a shorted capacitor of tetragonal (P4mm) PbTiO3 (001) between Al(001) electrodes (17 cation planes thick, ending in TiO2, fcc Al strained to fit the film, abrupt single-domain model, planes counted from the interface that the polarization points away from) was studied in r2SCAN+rVV10 (remark: not checked against measurements), where its out-of-plane polar displacement of cations relative to anions in cation layer 7 equals 0.32 Å, its out-of-plane polar displacement of cations relative to anions in cation layer 8 equals 0.43 Å, its out-of-plane polar displacement of cations relative to anions in cation layer 9 equals 0.32 Å, its out-of-plane polar displacement of cations relative to anions in cation layer 10 equals 0.41 Å, its out-of-plane polar displacement of cations relative to anions in cation layer 11 equals 0.31 Å and its out-of-plane polar displacement of cations relative to anions in cation layer 12 equals 0.39 Å.
an MFM capacitor of tetragonal (P4mm) BaTiO3 (001) with its Rh-terminated RhAl(001) top and bottom electrodes shorted (16 cation planes thick, ending in TiO2 below and BaO above, CsCl-type RhAl strained to fit the film, abrupt single-domain model, polarized toward the top interface, reached by spontaneous reversal from the opposite polarity, planes counted from the interface that the polarization points away from) was studied in r2SCAN+rVV10 (remark: not checked against measurements; the electrode is strained by up to 5.7%), where its out-of-plane polar displacement of cations relative to anions in cation layer 7 equals 0.15 Å, its out-of-plane polar displacement of cations relative to anions in cation layer 8 equals 0.13 Å, its out-of-plane polar displacement of cations relative to anions in cation layer 9 equals 0.15 Å, its out-of-plane polar displacement of cations relative to anions in cation layer 10 equals 0.13 Å, its out-of-plane polar displacement of cations relative to anions in cation layer 11 equals 0.15 Å and its out-of-plane polar displacement of cations relative to anions in cation layer 12 equals 0.13 Å.